Computed values

compound; space group; theory; remark; energy of mixing from RaI4 and RaBr4 in the P-1 structure [meV/atom]
RaI3Br; P1; SCAN+rVV10; doubtful: it includes the strain energy of another functional's geometry; -19.63